Calculated properties

optPBE-vdW run on ordered In0.5Al0.5P (R3m, No. 160) finished: calculated Eg (direct) = 1.235 eV [measured: In0.5Al0.5P (alloy, F-43m): smallest direct gap 2.61 eV (film, 6e+17 carriers per cm³, p-type cladding layer in laser structure, photoreflectance)]
GGA-PBEsol run on Au2ThK2Te4 (C2/m, No. 12) (remark: doubtful) finished: calculated Eg (direct) = 0.655 eV